Simulation summary

Task: estimate the DFT (PBEsol) result for BaYNi2Si2 (P4mm).
Answer: resistivity–mean free path product in the basal plane 14.69 10⁻¹⁶ Ω m², ρ0 × λ (∥ c) 101.2 10⁻¹⁶ Ω m², Poisson's ratio νH in the Hill approximation 0.232, polycrystalline longitudinal sound velocity 3.934 km/s, transverse acoustic velocity vT in polycrystalline form 2.325 km/s and Debye temperature from elastic wave velocities 281.6 K

Task: estimate the DFT (PBEsol) result for BaCuZnAs₂ (I-4m2).
Answer: resistivity–mean free path product in the basal plane 19.55 10⁻¹⁶ Ω m², ρ0 × λ (∥ c) 19.99 10⁻¹⁶ Ω m², Poisson's ratio νH in the Hill approximation 0.311, polycrystalline longitudinal sound velocity 3.821 km/s, transverse acoustic velocity vT in polycrystalline form 2.000 km/s and Debye temperature from elastic wave velocities 242.0 K

Task: estimate the OFR2 result for Li (Im-3m) (+2.4% uniaxial strain along [001], other dimensions held).
Answer: resistivity–mean free path product in the basal plane 9.408 10⁻¹⁶ Ω m², ρ0 × λ (∥ c) 9.458 10⁻¹⁶ Ω m², energy relative to the unstrained structure -5.725 meV/atom and uniaxial normal stress (compression negative) 0.830 GPa

Task: estimate the DFT (r2SCAN) result for NiAgCu₂ (P4mm).
Answer: resistivity–mean free path product in the basal plane 8.533 10⁻¹⁶ Ω m² and ρ0 × λ (∥ c) 9.790 10⁻¹⁶ Ω m²

Q: What does DFT (PBEsol) give for Ti₃Mo₂ (R-3m)?
A: The resistivity–mean free path product in the basal plane is 10.18 10⁻¹⁶ Ω m², the ρ0 × λ (∥ c) is 6.692 10⁻¹⁶ Ω m², the Poisson's ratio νH in the Hill approximation is 0.343, the polycrystalline longitudinal sound velocity is 5.831 km/s, the transverse acoustic velocity vT in polycrystalline form is 2.851 km/s and the Debye temperature from elastic wave velocities is 380.7 K.
Experiment gives Ti0.6Mo0.4 (alloy, bcc (β), Im-3m) a Debye temperature of 365 K (calorimetric, low-temperature specific heat).

Q: What does DFT (PBEsol) give for CaZnN (P42/mmc)?
A: The resistivity–mean free path product in the basal plane is 8.909 10⁻¹⁶ Ω m², the Poisson's ratio νH in the Hill approximation is 0.254, the polycrystalline longitudinal sound velocity is 5.828 km/s, the transverse acoustic velocity vT in polycrystalline form is 3.348 km/s and the Debye temperature from elastic wave velocities is 439.8 K.

Q: What does DFT (PBEsol) give for SrAu₂Zn (R-3m) (using the SrRh₂Zn cell parameters)?
A: The resistivity–mean free path product in the basal plane is 10.38 10⁻¹⁶ Ω m² and the ρ0 × λ (∥ c) is 26.26 10⁻¹⁶ Ω m².

Task: estimate the DFT (PBEsol) result for SrPdGa₃ (I4mm).
Answer: resistivity–mean free path product in the basal plane 10.72 10⁻¹⁶ Ω m², ρ0 × λ (∥ c) 15.86 10⁻¹⁶ Ω m², Poisson's ratio νH in the Hill approximation 0.313, polycrystalline longitudinal sound velocity 4.121 km/s, transverse acoustic velocity vT in polycrystalline form 2.151 km/s and Debye temperature from elastic wave velocities 263.9 K

Q: What does DFT (PBEsol) give for TaW₄ (I4/mmm)?
A: The resistivity–mean free path product in the basal plane is 11.89 10⁻¹⁶ Ω m², the ρ0 × λ (∥ c) is 12.64 10⁻¹⁶ Ω m², the Poisson's ratio νH in the Hill approximation is 0.296, the polycrystalline longitudinal sound velocity is 5.066 km/s, the transverse acoustic velocity vT in polycrystalline form is 2.726 km/s and the Debye temperature from elastic wave velocities is 359.6 K.
Experiment gives Ta0.20W0.80 (alloy, A2 (bcc), Im-3m) a Debye temperature of 354 K (calorimetric, low-temperature limit).

Q: What does DFT (PBEsol) give for WCu (P63/mmc)?
A: The resistivity–mean free path product in the basal plane is 9.150 10⁻¹⁶ Ω m² and the ρ0 × λ (∥ c) is 6.656 10⁻¹⁶ Ω m².

Task: estimate the DFT (r2SCAN) result for AlPtS₂ (R-3m).
Answer: resistivity–mean free path product in the basal plane 15.23 10⁻¹⁶ Ω m² and ρ0 × λ (∥ c) 30.56 10⁻¹⁶ Ω m²

Task: estimate the DFT (PBEsol) result for SrPt₂ZnAl (I-4m2).
Answer: resistivity–mean free path product in the basal plane 11.90 10⁻¹⁶ Ω m², ρ0 × λ (∥ c) 14.33 10⁻¹⁶ Ω m², Poisson's ratio νH in the Hill approximation 0.384, polycrystalline longitudinal sound velocity 3.736 km/s, transverse acoustic velocity vT in polycrystalline form 1.621 km/s and Debye temperature from elastic wave velocities 203.1 K

Task: estimate the DFT (PBEsol) result for ZrNi₂P₂ (P-3m1).
Answer: resistivity–mean free path product in the basal plane 9.275 10⁻¹⁶ Ω m², ρ0 × λ (∥ c) 7.697 10⁻¹⁶ Ω m², Poisson's ratio νH in the Hill approximation 0.312, polycrystalline longitudinal sound velocity 6.579 km/s, transverse acoustic velocity vT in polycrystalline form 3.442 km/s and Debye temperature from elastic wave velocities 475.2 K

Task: estimate the DFT (PBEsol) result for Be₅Ti (P6/mmm).
Answer: resistivity–mean free path product in the basal plane 15.81 10⁻¹⁶ Ω m², ρ0 × λ (∥ c) 21.63 10⁻¹⁶ Ω m², Poisson's ratio νH in the Hill approximation 0.110, polycrystalline longitudinal sound velocity 10.62 km/s, transverse acoustic velocity vT in polycrystalline form 7.030 km/s and Debye temperature from elastic wave velocities 1090 K

Q: What does DFT (PBEsol) give for Hf₂NbCN₂ (I4mm)?
A: The resistivity–mean free path product in the basal plane is 6.877 10⁻¹⁶ Ω m², the ρ0 × λ (∥ c) is 21.76 10⁻¹⁶ Ω m², the Poisson's ratio νH in the Hill approximation is 0.241, the polycrystalline longitudinal sound velocity is 6.605 km/s, the transverse acoustic velocity vT in polycrystalline form is 3.857 km/s and the Debye temperature from elastic wave velocities is 566.4 K.

Task: estimate the DFT (PBEsol) result for TiNbIn (I4mm) (using the HfNbIn cell parameters).
Answer: resistivity–mean free path product in the basal plane 10.19 10⁻¹⁶ Ω m² and ρ0 × λ (∥ c) 19.78 10⁻¹⁶ Ω m²

Q: What does DFT (r2SCAN) give for Ti₂VZn (P4/mmm)?
A: The resistivity–mean free path product in the basal plane is 7.168 10⁻¹⁶ Ω m² and the ρ0 × λ (∥ c) is 14.99 10⁻¹⁶ Ω m².

Task: estimate the DFT (PBEsol) result for PtZnAg₂ (P4mm) (using the PtAuAg₂ cell parameters).
Answer: resistivity–mean free path product in the basal plane 9.674 10⁻¹⁶ Ω m² and ρ0 × λ (∥ c) 10.89 10⁻¹⁶ Ω m²

Task: estimate the DFT (r2SCAN) result for PtCdAg2 (P-6m2).
Answer: resistivity–mean free path product in the basal plane 8.430 10⁻¹⁶ Ω m² and ρ0 × λ (∥ c) 16.80 10⁻¹⁶ Ω m²

Task: estimate the DFT (r2SCAN) result for In₂NiCu (P4/mmm).
Answer: resistivity–mean free path product in the basal plane 11.11 10⁻¹⁶ Ω m² and ρ0 × λ (∥ c) 11.70 10⁻¹⁶ Ω m²

Task: estimate the DFT (PBEsol) result for YHfAl (P4/nmm).
Answer: resistivity–mean free path product in the basal plane 18.75 10⁻¹⁶ Ω m², ρ0 × λ (∥ c) 19.01 10⁻¹⁶ Ω m², Poisson's ratio νH in the Hill approximation 0.325, polycrystalline longitudinal sound velocity 4.038 km/s, transverse acoustic velocity vT in polycrystalline form 2.057 km/s and Debye temperature from elastic wave velocities 238.8 K

Q: What does DFT (PBEsol) give for MgScGa₂ (P4/mmm)?
A: The resistivity–mean free path product in the basal plane is 15.12 10⁻¹⁶ Ω m², the ρ0 × λ (∥ c) is 13.16 10⁻¹⁶ Ω m², the Poisson's ratio νH in the Hill approximation is 0.192, the polycrystalline longitudinal sound velocity is 5.526 km/s, the transverse acoustic velocity vT in polycrystalline form is 3.412 km/s and the Debye temperature from elastic wave velocities is 430.6 K.

Q: What does DFT (PBEsol) give for BaRuCoAs2 (I-4m2)?
A: The resistivity–mean free path product in the basal plane is 16.80 10⁻¹⁶ Ω m², the ρ0 × λ (∥ c) is 26.27 10⁻¹⁶ Ω m², the Poisson's ratio νH in the Hill approximation is 0.268, the polycrystalline longitudinal sound velocity is 4.497 km/s, the transverse acoustic velocity vT in polycrystalline form is 2.533 km/s and the Debye temperature from elastic wave velocities is 310.1 K.

Task: estimate the DFT (r2SCAN) result for TaCuZn₂ (P4/mmm).
Answer: resistivity–mean free path product in the basal plane 8.793 10⁻¹⁶ Ω m² and ρ0 × λ (∥ c) 15.74 10⁻¹⁶ Ω m²

Task: estimate the DFT (r2SCAN) result for Pt₂AgGa (P4/mmm).
Answer: resistivity–mean free path product in the basal plane 13.96 10⁻¹⁶ Ω m² and ρ0 × λ (∥ c) 9.746 10⁻¹⁶ Ω m²

Q: What does DFT (r2SCAN) give for PtAu (P6₃/mmc)?
A: The resistivity–mean free path product in the basal plane is 7.388 10⁻¹⁶ Ω m², the ρ0 × λ (∥ c) is 12.80 10⁻¹⁶ Ω m² and the ΔE relative to the CuPt-type structure is 15.56 meV/atom.

Q: What does DFT (PBEsol) give for SrCa₂AgN (P4/mmm)?
A: The resistivity–mean free path product in the basal plane is 21.61 10⁻¹⁶ Ω m², the ρ0 × λ (∥ c) is 20.74 10⁻¹⁶ Ω m², the Poisson's ratio νH in the Hill approximation is 0.256, the polycrystalline longitudinal sound velocity is 4.646 km/s, the transverse acoustic velocity vT in polycrystalline form is 2.662 km/s and the Debye temperature from elastic wave velocities is 305.1 K.

Task: estimate the DFT (r2SCAN) result for Hf₂TiNi (P4mm).
Answer: resistivity–mean free path product in the basal plane 11.06 10⁻¹⁶ Ω m² and ρ0 × λ (∥ c) 12.19 10⁻¹⁶ Ω m²

Task: estimate the DFT (r2SCAN) result for Zr₂InN (R3m).
Answer: resistivity–mean free path product in the basal plane 16.31 10⁻¹⁶ Ω m² and ρ0 × λ (∥ c) 22.92 10⁻¹⁶ Ω m²

Q: What does DFT (PBEsol) give for CoPtGe₂Si₂ (R-3m)?
A: The resistivity–mean free path product in the basal plane is 16.22 10⁻¹⁶ Ω m², the ρ0 × λ (∥ c) is 20.52 10⁻¹⁶ Ω m², the Poisson's ratio νH in the Hill approximation is 0.379, the polycrystalline longitudinal sound velocity is 4.996 km/s, the transverse acoustic velocity vT in polycrystalline form is 2.203 km/s and the Debye temperature from elastic wave velocities is 299.2 K.

Task: estimate the DFT (r2SCAN) result for Hf₂WRu (P4/mmm).
Answer: resistivity–mean free path product in the basal plane 6.912 10⁻¹⁶ Ω m² and ρ0 × λ (∥ c) 9.528 10⁻¹⁶ Ω m²

Task: estimate the DFT (PBEsol) result for TiAlC (P4/nmm).
Answer: resistivity–mean free path product in the basal plane 9.550 10⁻¹⁶ Ω m², ρ0 × λ (∥ c) 8.200 10⁻¹⁶ Ω m² and Poisson's ratio νH in the Hill approximation 0.394